r²SCAN+rVV10 predicts that the reaction N-H* + MgCp2 → N-Mg(C5H5)* + CpH (first ligand exchange) on β-Si₃N₄(0001), surface coverage 6.0 NH₂ nm⁻² and 6.0 NH nm⁻² (1.50 nm² slab cell) has a QTAIM (Bader) charge of the reacting N atom at the transition state of -1.84 e, a QTAIM (Bader) charge of the reacting H atom at the transition state of 0.27 e and a QTAIM (Bader) charge of the reacting Mg atom at the transition state of 1.72 e.